Within ωB97M-V//r²SCAN+rVV10 with a CCSD(T) cluster correction, the reaction O-Sn(NMe2)3* + OH → O-Sn(NMe2)2(OH)* + NMe2 (ligand's substitution by a radical; following O-H* + Sn(NMe2)4 → O-Sn(NMe2)3* + HNMe2; the grafted Sn is bonded to one O of the surface) on α-cristobalite SiO2(101) surface with a single-silanol density of 4.9 nm⁻² (1.63 nm² surface cell) (remark: not checked against measurements; an electron probably moves on adsorption; the saddle may be that of another motion; the surface has already gained unpaired spins) is found to have an activation barrier (from the adsorbed state) of 0.28 eV and an overall barrier (largest rise from any state to a later one, desorption included) of 0.77 eV. Within optB88-vdW//r²SCAN+rVV10, the reaction Mo(MeCp)(CO)2(NO) → MoC8H7NO3* (in which the surface's Si-Si bond parts; Mo(MeCp)(CO)2(NO) = dicarbonyl(methylcyclopentadienyl)(nitrosyl)molybdenum) on Si(100) (2×1) reconstructed surface with every dimer atom capped by one H (1.18 nm² supercell) (remark: r2SCAN+rVV10 missed its lab check on barriers; a higher saddle may lie on the way) is found to have an activation barrier (from the adsorbed state) of 2.44 eV and a transition-state energy (relative to the separated reactants) of 1.71 eV.